Calculated properties

Compound	Method	Result
interface of Zn0.6875Mg0.3125O with ZnO, (10−10) orientation, at the in-plane lattice constant of ZnO	HSE06 with spin–orbit coupling	electron barrier from the first layer into the second -0.402 eV; calculated first layer's gap 3.12 eV; calculated second layer's gap 2.47 eV
interface of β-Ga0.75Al1.25O3 with β-Ga1.5Al0.5O3, (−201) orientation, at the in-plane lattice constant of β-Ga1.5Al0.5O3	a dielectric-dependent hybrid with spin–orbit coupling	electron barrier from the first layer into the second -0.719 eV; calculated first layer's gap 6.51 eV; calculated second layer's gap 5.55 eV
In0.75Ga0.25P/In0.25Ga0.75As on In0.75Ga0.25P(001)	HSE06 with spin–orbit coupling	electron barrier from the first layer into the second -0.240 eV; hole barrier from the first layer into the second -0.469 eV; calculated first layer's gap 1.57 eV; calculated second layer's gap 0.859 eV
interface of In0.9375Ga0.0625As0.875Sb0.125 with Al0.375Ga0.625As0.0625Sb0.9375, (001) orientation, at the in-plane lattice constant of Al0.1875Ga0.8125Sb	HSE06 with spin–orbit coupling	electron barrier from the first layer into the second 1.14 eV; hole barrier from the first layer into the second -0.289 eV; calculated first layer's gap 0.139 eV; calculated second layer's gap 0.990 eV